DFT results

- La₄Zr₃O₁₂ (P1̄, #2): DFT (r2SCAN) electron density of states mass 3.1 m_e, effective density of conduction states at 300 K 1.4e+20 per cm³, distance to the next conduction band 0.38 eV, hole mass 5.3 m_e, hole density of states mass 8.6 m_e, effective density of valence states at 300 K 6.3e+20 per cm³